| Crystal | Space group | System | Method | Remark | Surface energy σ [J/m²] |
|---|---|---|---|---|---|
| Ag1 Au1 Sc1 Y1 (110) surface | P4mm | 4.9 Å film | PET-OMAD-S (machine-learned potential) | - | 1.00 |
| Ag8 As1 (100) surface | I4/mmm | 17.3 Å film | HSE06 | doubtful: it includes the strain energy of another functional's geometry | 0.89 |
| alpha-magnesium sesquicarbide (001) surface | - | 7.4 Å film | r2SCAN | - | 1.14 |
| Au2 Pd3 Sn2 (001) surface | C2/m | 6.5 Å film | PET-OMAD-S (machine-learned potential) | - | 1.01 |
| Al1 Au1 Sc1 Zn1 (110) surface | F-43m | 11.4 Å film | r2SCAN | - | 1.13 |
| Au4 Cu4 Sn1 (001) surface | I4/m | 4.3 Å film | PET-OMAD-S (machine-learned potential) | - | 1.18 |
| CoNi2Cu | P4/mmm | (110) surface, 7.0 Å film | PBEsol | - | 2.55 |
| Cu1 Ir1 Ti4 (110) surface | P4/mmm | 8.5 Å film | PBEsol | - | 2.25 |
| Np2Pt2In | P4/mbm | (100) surface, 7.6 Å film | r2SCAN+SOC | doubtful: it includes the strain energy of another functional's geometry | 1.38 |
| Co5NiGa6 | Cmmm | (010) surface, 18.1 Å film | PBEsol | - | 1.56 |
| Ca1 P1 Zn1 (110) surface | C2/m | 14.9 Å film | PBEsol+U | doubtful: it includes the strain energy of another functional's geometry | 1.13 |
| silver aluminium sulfide (100) surface | Pna2_1 | 9.9 Å film | optB88-vdW | doubtful: it includes the strain energy of another functional's geometry | 0.64 |
| Cl4 Mg1 Tl2 (010) surface | C2/m | 9.5 Å film | r2SCAN | - | 0.22 |
| Al1 Ga2 Mg3 (010) surface | Ibam | 21.3 Å film | r2SCAN+SOC | doubtful: it includes the strain energy of another functional's geometry | 0.71 |
| Ac1 H1 O2 (100) surface | P2_1/m | 17.3 Å film | PBEsol | - | 0.52 |
| As2 Nb3 P2 Ta1 (010) surface | Cm | 5.1 Å film | PBEsol | - | 2.75 |
| Ba1 Cu2 P2 (100) surface | I4/mmm | 7.9 Å film | r2SCAN | - | 0.79 |
| Pt7 Sb2 Sn1 (100) surface | I4/mmm | 7.9 Å film | HSEsol | doubtful: it includes the strain energy of another functional's geometry | 1.51 |
| Au8 Pd3 (001) surface | C2/m | 9.9 Å film | PBEsol | - | 1.66 |
| Ca1 In2 La1 Rh4 (11-20) surface | P-6m2 | 11.3 Å film | r2SCAN | - | 1.10 |
| Al1 Ga3 In1 P5 (010) surface | Cm | 5.9 Å film | MS-B86bl | doubtful: it includes the strain energy of another functional's geometry | 0.77 |
| Ga1 In4 Te5 (010) surface | Immm | 9.2 Å film | PET-MAD-S 1.6 (machine-learned potential) | - | 0.26 |
| Cu1 Ti1 Zr1 (110) surface | I4mm | 8.6 Å film | r2SCAN | - | 1.99 |
| Nb2 Ta6 Ti1 (11-20) surface | P-3m1 | 9.2 Å film | HSE06 | doubtful: it includes the strain energy of another functional's geometry | 2.45 |